Simulation summary

## SrBiO3 (P21/c)
AMSET (on r2SCAN's bands) results
μ_e in the photodiode: 69.2 cm² V⁻¹ s⁻¹
μ_h (photodiode): 18.3 cm² V⁻¹ s⁻¹

## KLiZn2As2 (P-3m1), wavelength: 630, thickness: 600, diameter: 10, bias: 0.5, gap: HSE06, bands: semilocal
AMSET (on r2SCAN's bands) results
μ_e in the photodiode: 347.3 cm² V⁻¹ s⁻¹
μ_h (photodiode): 83.3 cm² V⁻¹ s⁻¹

## Si11As4 (C2/m)
AMSET (on HSE06's bands) results
μ_e in the photodiode: 429.0 cm² V⁻¹ s⁻¹
μ_h (photodiode): 1045.3 cm² V⁻¹ s⁻¹

## 4H-aluminium nitride
AMSET (on r2SCAN's bands) results
μ_e in the photodiode: 619.3 cm² V⁻¹ s⁻¹
μ_h (photodiode): 67.2 cm² V⁻¹ s⁻¹

## PtSiS3 (C2/m), wavelength: 355, thickness: 2000, diameter: 50, bias: 3, gap: HSE06, bands: semilocal, electron mobility: 300
a device simulation on DFT inputs results
remark: with an input set by hand
μ_e in the photodiode: 300.0 cm² V⁻¹ s⁻¹

## InHf2O4N (Cmcm), wavelength: 248, thickness: 2000, diameter: 50, bias: 3, gap: HSE06, bands: semilocal
AMSET (on r2SCAN's bands) results
μ_e in the photodiode: 104.7 cm² V⁻¹ s⁻¹
μ_h (photodiode): 16.7 cm² V⁻¹ s⁻¹

## tricalcium tungstate (Ca3WO6) (P2_1/c), wavelength: 193, thickness: 2000, diameter: 50, bias: 3, gap: HSE06, bands: semilocal
AMSET (on r2SCAN's bands) results
μ_e in the photodiode: 11.7 cm² V⁻¹ s⁻¹
μ_h (photodiode): 1.4 cm² V⁻¹ s⁻¹

## In3AsP2 (Imm2), wavelength: 670, thickness: 2000, diameter: 20, bias: 3, gap: HSE06, bands: semilocal, electron mobility: 15000
a device simulation on DFT inputs results
remark: with an input set by hand
μ_e in the photodiode: 15000 cm² V⁻¹ s⁻¹

## PbGa2O5 (Cmcm), wavelength: 355, thickness: 2000, diameter: 80, bias: 5, gap: HSE06, bands: semilocal
AMSET (on r2SCAN's bands) results
μ_e in the photodiode: 147.8 cm² V⁻¹ s⁻¹
μ_h (photodiode): 8.3 cm² V⁻¹ s⁻¹

## PdPt2P6 (Pbca)
AMSET (on r2SCAN's bands) results
μ_e in the photodiode: 436.9 cm² V⁻¹ s⁻¹
μ_h (photodiode): 1259.6 cm² V⁻¹ s⁻¹

## stibnite diantimony trisulfide
AMSET (on r2SCAN's bands) results
μ_e in the photodiode: 30.7 cm² V⁻¹ s⁻¹
μ_h (photodiode): 10.7 cm² V⁻¹ s⁻¹

## ordered Ga0.5Al0.5N (P3m1)
AMSET (on r2SCAN's bands) results
μ_e in the photodiode: 1073.1 cm² V⁻¹ s⁻¹
μ_h (photodiode): 62.0 cm² V⁻¹ s⁻¹

## ordered ZnTe0.125Se0.875 (F-43m)
AMSET (on r2SCAN's bands) results
μ_e in the photodiode: 468.7 cm² V⁻¹ s⁻¹
μ_h (photodiode): 45.4 cm² V⁻¹ s⁻¹

## Mg4HgZn3Te8 (P-4), wavelength: 355, thickness: 2000, diameter: 80, bias: 5, gap: HSE06, bands: semilocal
AMSET (on r2SCAN's bands) results
μ_e in the photodiode: 173.1 cm² V⁻¹ s⁻¹
μ_h (photodiode): 28.9 cm² V⁻¹ s⁻¹

## CeMgSbN (P4/nmm)
AMSET (on HSE06's bands) results
μ_e in the photodiode: 2.3 cm² V⁻¹ s⁻¹
μ_h (photodiode): 139.1 cm² V⁻¹ s⁻¹